First-principles data

[optB88-vdW//rev-vdW-DF2] dissociation of adsorbed HCO into adsorbed CH and an adsorbed O atom on Si-terminated MnP-type RhSi(011) (axes b < a < c) (remark: not checked against measurements): energy of reaction with all species adsorbed separately = 0.69 eV
[ωB97M-V/SMD//B3LYP-D4] second transition state in the aqueous cleavage of the Si-O bond of Si(CH2SiH3)(OH)2-OSiH3 (a cluster model of a low-k film or a silane's monolayer) by acid hydrolysis with H3O⁺, 3 further explicit waters, etchant at 1 mol/L, associative path; at this point: Si-O breaks and H transfer: Wiberg bond order (WBO) of the silicon–oxygen bond to the leaving group = 0.30, IAO partial charge of the central Si = 1.79 e, IAO charge on the leaving O = -0.84 e